Computed values

According to r2SCAN+rVV10, an unsupported (001) nanosheet comprising 12 cationic layers of orthorhombic Pca21-ZrO$_2$ (polar axis along c, 2 H$_2$O adsorbed on each surface and 1 H⁺ transferred from the positive to the negative surface per 27 Å² cell) (remark: not checked against measurements) has a layer-averaged cation Bader charge (cation layer 7, numbered from the positive face of the polarisation) of 2.68 e, a layer-averaged cation Bader charge (cation layer 8, numbered from the positive face of the polarisation) of 2.68 e, a layer-averaged cation Bader charge (cation layer 9, numbered from the positive face of the polarisation) of 2.68 e, a layer-averaged cation Bader charge (cation layer 10, numbered from the positive face of the polarisation) of 2.68 e, a layer-averaged cation Bader charge (cation layer 11, numbered from the positive face of the polarisation) of 2.68 e and a layer-averaged cation Bader charge (cation layer 12, numbered from the positive face of the polarisation) of 2.69 e.

At the r2SCAN+rVV10 level, an unsupported (101) nanosheet comprising 8 cationic layers of orthorhombic Pca21-Hf$_{0.5}$Zr$_{0.5}$O$_2$ (P$_s$ along c, interleaved Hf and Zr atomic layers, each surface carrying 2 H$_2$O and the positive one donating 1 H⁺ to the negative one, counts per 37 Å² cell) (remark: not checked against measurements) shows a layer-averaged cation Bader charge (cation layer 7, numbered from the positive face of the polarisation) of 2.68 e and a layer-averaged cation Bader charge (cation layer 8, numbered from the positive face of the polarisation) of 2.66 e.